DFT results

Crystal; Symmetry; Case; Method; Remark; Result
SbO2; I41/amd; on the lattice of BiO2; r²SCAN; -; density of states within about 0.2 eV of the Fermi level 0.192 states/eV per atom
MgScAlTe4; I-4; +1% uniaxial strain along [110], other dimensions held; PBEsol; doubtful; hole mass (harmonic mean over directions) 0.961 m_e